Calculated properties

Within DD-PBE0 on HSE06 geometries, the Hf vacancy (VHf) in monoclinic hafnium oxide [P21/c] (charge +1, spin 1/2, about C1 symmetry, nucleus: Hf with 7 O at 2.01 to 2.36 Å, 2.1 Å from the atom with the most spin) (remark: a lower, rearranged state exists; the state is in doubt; the isotropic part lacks core polarization) is found to have a Hf-177 isotropic HFCC of -32.7 MHz and an axial part (A∥ − A_iso)/2 of the ¹⁷⁷Hf hyperfine tensor of 1.06 MHz.